Calculated properties

formula & system & functional & remark & low-frequency dielectric constant for E ⊥ c, clamped cell & static dielectric constant along c at fixed strain \\
\hline
(Li, Ti)-codoped w-GaN with Li on 2.08% and Ti on 4.17% of cation sites & no applied stress, one SQS realization with cell contents Ga$_{45}$Ti$_{2}$LiN$_{48}$ & r2SCAN+rVV10 & not checked against measurements & 9.96 & 11.18 \\
(Mg, Hf)-codoped w-AlN with Mg on 8.33% and Hf on 8.33% of cation sites & film orientation (0001), +3% biaxial strain, Al$_{40}$Mg$_{4}$Hf$_{4}$N$_{48}$ simulation cell, one quasi-random structure & r2SCAN+rVV10 & not checked against measurements & 8.86 & 12.03 \\
wurtzite Al$_{0.75}$Sc$_{0.25}$N with silicon substituted on 12.5% of cation sites and a compensating cation-vacancy concentration of 4.17% of cation sites & no applied stress, one SQS realization with cell contents Al$_{28}$Sc$_{12}$Si$_{6}$N$_{48}$ & DFT-LDA & - & 9.89 & 14.14 \\
wurtzite AlN with 12.5% Zn on the cation sublattice compensated by V_N on 4.17% of N sites & no applied stress, one SQS realization with cell contents Al$_{42}$Zn$_{6}$N$_{46}$ & DFT (PBEsol) & - & 8.50 & 10.30 \\
(Mg, Si)-codoped w-AlN with Mg on 16.7% and Si on 16.7% of cation sites & film orientation (0001), -1% biaxial strain, Al$_{32}$Mg$_{8}$Si$_{8}$N$_{48}$ simulation cell, one quasi-random structure & DFT (r2SCAN) & not checked against measurements & 7.93 & 9.25 \\
wurtzite AlN with 6.25% Zn on the cation sublattice compensated by V_N on 2.08% of N sites & no applied stress, one SQS realization with cell contents Al$_{45}$Zn$_{3}$N$_{47}$ & hybrid DFT (HSE06) & - & 7.87 & 9.41 \\
wurtzite Al$_{0.83}$Sc$_{0.17}$N alloyed with Gd at 2.08% of the cation sites & no applied stress, one SQS realization with cell contents Al$_{39}$Sc$_{8}$GdN$_{48}$ & DFT-LDA & - & 9.17 & 11.53 \\
wurtzite Al$_{0.67}$Sc$_{0.33}$N alloyed with B at 16.7% of the cation sites & film orientation (0001), 0% biaxial strain, Al$_{24}$Sc$_{16}$B$_{8}$N$_{48}$ simulation cell, one quasi-random structure & DFT-LDA & not checked against measurements & 11.52 & 17.74 \\
(Ca, Si)-codoped w-Al$_{0.67}$Sc$_{0.33}$N with Ca on 8.33% and Si on 8.33% of cation sites & no applied stress, one SQS realization with cell contents Al$_{24}$Sc$_{16}$Si$_{4}$Ca$_{4}$N$_{48}$ & DFT-LDA & - & 10.48 & 15.09 \\
wurtzite AlN alloyed with Yb at 33.3% of the cation sites & no applied stress, one SQS realization with cell contents Al$_{32}$Yb$_{16}$N$_{48}$ & r2SCAN+rVV10 & - & 9.44 & 12.47 \\
(Zn, Ti)-codoped w-AlN with Zn on 4.17% and Ti on 4.17% of cation sites & no applied stress, one SQS realization with cell contents Al$_{44}$Zn$_{2}$Ti$_{2}$N$_{48}$ & DFT-LDA & - & 8.54 & 10.35 \\
(Mg, Ta)-codoped w-GaN with Mg on 4.17% and Ta on 2.08% of cation sites & no applied stress, one SQS realization with cell contents Ga$_{45}$Mg$_{2}$TaN$_{48}$ & hybrid DFT (HSE06) & not checked against measurements & 9.45 & 10.64 \\